{"formula": "MnGa2F6", "sg": "Pnma", "xc": "HSE", "calculated band-gap energy [eV]": 5.18}
{"formula": "tetragonal MgZr2Ag", "sg": "P4mm", "xc": "r²SCAN", "bulk modulus B_0 [GPa]": 78}